Calculated properties

With r2SCAN+rVV10, we obtain for HCOOH adsorbed on OH/H2O-terminated GaN(0001), 3 OH and 1 H2O per 4 top Ga atoms (not dissociated, surface concentration 0.95E14 cm-2) (remark: the slab has an unscreened polarization field; the surface is metastable, as it has a lower form) a shortest hydrogen bond (O-H···O, from the adsorbate's H to the acceptor) of 1.50 Å, a largest change in O-H bond length on adsorption of 0.066 Å, a largest change in C-O bond length on adsorption of -0.046 Å and a largest change in C-H bond length on adsorption of 0.001 Å.